DFT results

HSE06 (relaxed in HSE06) run on interstitial F in loosely packed, low-density amorphous InGaZnO4 (4.75 g/cm³) (remark: a learned potential made the glass; not checked against measurements; a lower hop is often missed; one hop doesn't show how mobile it is) finished: standard deviation over sites of the lowest single-hop barrier (charge -1, F moves to another place) = 0.44 eV
HSE06 run on O vacancy holding one H in amorphous In-Ti oxide (In:Ti = 5:1) (remark: a learned potential made the glass; not checked against measurements; in r2SCAN it would probably ionise first at some sites) finished: standard deviation over sites of the lowest single-hop barrier (charge +1, from H on metal to a hydroxyl) = 0.46 eV, standard deviation over sites of the lowest single-hop barrier (charge +1, H moves among the metals) = 0.71 eV